First-principles data

Within r²SCAN, Sc4CuAu3 [R-3m] is found to have a NN Sc–Au separation of 2.80 Å and a NN Sc–Cu separation of 2.89 Å.

Gd3CoAlS7 [P6_3] was studied in r²SCAN, where its average volume per atom equals 21 Å3/atom.

Within r²SCAN+rVV10, Rb5O2Br [Cmcm] is found to have an electron effective mass along the b axis of 0.35 mₑ, an electron mass parallel to the c-axis of 0.46 mₑ and an electron effective mass along the a axis of 0.47 mₑ.

NaSO2 [P2/c] was studied in r²SCAN + spin-orbit coupling, where its valence-band spin splitting equals 0.00 meV, its α (VB spin splitting) equals 0.00 eV Å, its spin-splitting energy ΔE (CB) equals 0.00 meV and its spin-splitting coefficient α_CB equals 0.00 eV Å.

Within HSE, Cs3K2CuP2 [R-3m] is found to have a theoretical bandgap of 2.1 eV.

Within r²SCAN, SrSeO3 [Pnma] is found to have an effective hole mass along the crystallographic c axis of 1.2 mₑ and a b-axis hole effective mass of 3.6 mₑ.

Within r²SCAN, MgPd7Cu4 [P-1] is found to have a density of states at the Fermi level of 0.37 per eV per atom.

Cu2ZrTe2S [C2/m] was studied in r²SCAN, where its theoretical E_g^dir equals 0.56 eV and its theoretical SOC-corrected band gap equals 0.32 eV.

Ba5Pd2AlO11 [Pnma] was studied in r²SCAN, where its EFG V_zz (Al) equals -2.00 ×10²¹ V/m², its EFG asymmetry parameter η at the Al site equals 0.62, its magnitude of e²qQ/h at the Al site equals 7.09 MHz and its highest zero-field quadrupole resonance frequency of the Al nuclei equals 2.00 MHz.

Rh2VAl [P4/mmm] was studied in r²SCAN, where its NN Rh–Al separation equals 2.57 Å and its NN Rh–V separation equals 2.65 Å.

Cs2SiBr6 [Fm-3m] was studied in HSE, where its theoretical E_g^dir equals 2.70 eV and its theoretical SOC-corrected band gap equals 2.61 eV.

Within r²SCAN, Zr2RuAu [P4/mmm] is found to have a NN Zr–Ru separation of 2.82 Å and a NN Zr–Au separation of 2.99 Å.

Within r²SCAN shifted to the HSE06 gap, CsRbAl2F8 [R-3] is found to have a long-wavelength limit of the optical refractive index n_∞ of 1.35, a high-frequency relative permittivity of 1.83, an index of refraction at 589 nm of 1.36, a long-wavelength birefringence of 0.006, a Δn(589 nm) of 0.006 and a ν_d of 110.

Within r²SCAN+rVV10, V3MoS8 [Cm] is found to have a saturation magnetic polarisation J_s of 0.14 T and a spin polarization P at the Fermi energy of -11 %.

SrV3O7 [Pmmn] was studied in r²SCAN+U, where its electron band mass equals 10.00 mₑ.

Within r²SCAN, NiAuZn6 [C2/m] is found to have a reflection dip wavelength λ_dip of 550 nm and a reflectance R(λ_dip) of 58 %.

Li2YReN4 [C2] was studied in r²SCAN, where its EFG V_zz (Y) equals 5.88 ×10²¹ V/m², its EFG asymmetry parameter η at the Y site equals 0.43, its EFG V_zz (Re) equals 20.5 ×10²¹ V/m², its EFG asymmetry parameter η at the Re site equals 0.79, its magnitude of e²qQ/h at the Re site equals 961 MHz and its highest zero-field quadrupole resonance frequency of the Re nuclei equals 263 MHz.

GdIG (Gd3Fe5O12) was studied in r²SCAN+U shifted to the HSE06 gap, where its long-wavelength limit of the optical refractive index n_∞ equals 2.13, its high-frequency relative permittivity equals 4.52, its index of refraction at 589 nm equals 2.20, its ν_d equals 20, its energy at which direct absorption first reaches 1 per micrometre equals 3.89 eV and its theoretical excess of the optical onset over the energy gap equals 0.72 eV.

Within r²SCAN, Sc4AuC3 [P6_3/mmc] is found to have a density of states at the Fermi level of 0.31 per eV per atom.

Within r²SCAN, Mn2AlCr3Se8 [R-3m] is found to have a bulk elastic modulus of 74 GPa.

Within r²SCAN+U, Ba6UO8 [Fm-3m] is found to have an Im ε_inter at ħω = 0.5 eV of 7.5, an Im ε_inter at ħω = 0.75 eV of 7.0, an Im ε_inter at ħω = 1 eV of 1.4, an Im ε_inter at ħω = 1.25 eV of 0.79, an Im ε_inter at ħω = 1.5 eV of 1.9 and an Im ε_inter at ħω = 2 eV of 0.57.

Within r²SCAN, Sr2Pt2Ga3Sn [Cm] is found to have an EFG V_zz (Sn) of 8.91 ×10²¹ V/m² and an EFG asymmetry parameter η at the Sn site of 0.31.

ZrSnSi2O7 [C2] was studied in HSE, where its theoretical bandgap equals 4.2 eV.

Mo4N3 [Imm2] was studied in r²SCAN, where its lightness in the CIE L*a*b* color space equals 78, its a* (CIELAB colour) equals -1, its b* value equals 4 and its CIELAB chroma C* equals 4.

YMgCuGa [F-43m] was studied in r²SCAN, where its density of states at the Fermi level equals 0.31 per eV per atom.

CaLaNi2Ga4 [Amm2] was studied in r²SCAN, where its ρ × λ (worst axis) equals 20.0 ×10⁻¹⁶ Ω m².

Within r²SCAN, CrW3O12 [P1] is found to have a C44 of 55.3 GPa, a C55 of 57.0 GPa, a C66 of 21.2 GPa, a C14 of 21.4 GPa, a C15 of -0.1 GPa and a C16 of -1.2 GPa.

Within r²SCAN, YAu2Zn3 [C2/m] is found to have a density of states at the Fermi level of 0.37 per eV per atom.

Within r²SCAN, V2MnFeIr2Al2 [P-4m2] is found to have a NN Fe–Al separation of 2.55 Å, a NN Ir–Al separation of 2.55 Å, a NN V–Ir separation of 2.55 Å and a NN V–Mn separation of 2.55 Å.

Cu2MgCr4S8 [R-3m] was studied in r²SCAN, where its C11 equals 167 GPa, its C12 equals 56.7 GPa, its C13 equals 54.7 GPa, its C33 equals 212 GPa, its C44 equals 47.6 GPa and its C14 equals 0.4 GPa.

Within r²SCAN, LiPuBi [P6_3/mmc] is found to have an E_f of -0.7 eV per atom.

La6CO5 [C2/m] was studied in r²SCAN, where its O 2p electron count per atom (filled states) equals 4.8 and its centroid of the occupied O 2p PDOS (E_F = 0) equals -5.06 eV.